Simulation summary

AM05 gives Ru4NiPdAl4 intermetallic (space group Amm2, no. 38) an atomic volume of 13.1 Å3/atom.